Simulation summary

crystal  space group  system  functional  result
Pt3Au2  R-3m  +3% shear strain between [11-20] and [0001]  r2SCAN meta-GGA  density of states within about 0.2 eV of the Fermi level 0.927 states/eV per atom; energy relative to the unstrained cell 1.134 meV/atom; shear stress 0.780 GPa
Ca2Au2PSb  P3m1  at 1 GPa  vdW-DF-cx  density of states within about 0.2 eV of the Fermi level 0.169 states/eV per atom
MoS3  Imma  -  WC  density of states within about 0.2 eV of the Fermi level 0.711 states/eV per atom
LiRhIn2  Fm-3m  -  DFT-LDA  density of states within about 0.2 eV of the Fermi level 0.357 states/eV per atom; mean Fermi velocity 9.228 10⁵ m/s
Ta4SnC2As  P-6m2  -  GGA-PBEsol  density of states within about 0.2 eV of the Fermi level 0.403 states/eV per atom; shear modulus (Hill average) 97.88 GPa; Young's modulus (Hill average) 253.3 GPa; elastic constant C11 307.6 GPa; elastic constant C12 109.3 GPa; elastic constant C13 179.1 GPa
antiperovskite Ti3AlC  -  -  DFT-LDA  density of states within about 0.2 eV of the Fermi level 0.568 states/eV per atom
ZrPdNiGa  F-43m  using the ZrPdNiSn cell parameters  DFT-LDA  density of states within about 0.2 eV of the Fermi level 0.778 states/eV per atom; mean Fermi velocity 3.633 10⁵ m/s; largest spin moment on one atom 0.000 μB
Sc2NiAg  P4/mmm  -  r2SCAN+SOC  density of states within about 0.2 eV of the Fermi level 0.719 states/eV per atom
ScPd2Zn  P4/mmm  -  rVV10  density of states within about 0.2 eV of the Fermi level 0.690 states/eV per atom; mean Fermi velocity 3.701 10⁵ m/s
AgCu2Al  I-4m2  -  LDA (VWN)  density of states within about 0.2 eV of the Fermi level 0.309 states/eV per atom; mean Fermi velocity 9.870 10⁵ m/s
HfPdCu  P4/nmm  -  TM  density of states within about 0.2 eV of the Fermi level 0.319 states/eV per atom
LuHBr  R-3m  using the LuHCl cell parameters  HSE06+D3(BJ)  density of states within about 0.2 eV of the Fermi level 0.090 states/eV per atom
ZrNbCN  Pmma  -  DFT-LDA  density of states within about 0.2 eV of the Fermi level 0.245 states/eV per atom
ScGe2GaSe5  P3m1  -  HSE12s  density of states within about 0.2 eV of the Fermi level 0.290 states/eV per atom
ScZrRhCu  F-43m  at 12 GPa  HSE06 hybrid DFT  density of states within about 0.2 eV of the Fermi level 0.561 states/eV per atom; mean Fermi velocity 4.793 10⁵ m/s
Sb2O2Te  I4/mmm  -  HSE06 hybrid DFT  density of states within about 0.2 eV of the Fermi level 0.050 states/eV per atom